Formula, Case, Theory, Remark, Result
"aqueous cleavage of the Ga-O bond of Ga(OH)2(H2O)-OZn(OH)(H2O)2 (a cluster model of an oxide of In, Ga, Zn or Sn, such as IGZO or ITO) by OH⁻", "hydrolytic pathway, 1 M etchant, 3 added explicit waters", PBE0-D3(BJ)/SMD//B3LYP-D4, "this method missed its lab check; includes the metal's uptake of water; the metal may hold too few waters; forms with a further bridge, which can be much lower, were left out", Gibbs free energy of the reactant complex relative to the separated reactants at 25 °C -32.2 kJ mol⁻¹; ΔGTS relative to the free reactants for Ga–O bond scission at 25 °C 9.4 kJ mol⁻¹; Gibbs energy ΔG of the post-reactive complex relative to the reactants at infinite separation (25 °C) -23.2 kJ mol⁻¹
Ti(OiPr)4 adsorbed on amorphous HfO2 with 6.7 OH per nm², "not dissociated, surface concentration 0.42E14 cm-2", rev-vdW-DF2//r2SCAN+rVV10, "not checked against measurements; one small patch, and a learned potential made the glass", adsorption energy E_ads (negative = exothermic) -1.99 eV